At the HSE06 on r2SCAN geometries level, a Zn atom (bonded to 5 O; 2.44 Å from the defect) at interstitial H (charge -1; as a hydroxyl; nearest metals Ga at 2.4 Å, Zn at 2.4 Å, In at 2.5 Å, In at 2.8 Å and Ga at 3.3 Å) in a-InGaZnO4 obtained at a quenching rate of 3 K ps⁻¹ (remark: such values missed their lab check; a learned potential made the glass; it may ionize in a larger cell; metals trap two of the electrons, and in HSE06 such forms are almost never as stable as charge +1; includes a lasting rearrangement of the glass) shows a quadrupole coupling C_Q of ⁶⁷Zn of -18.9 MHz.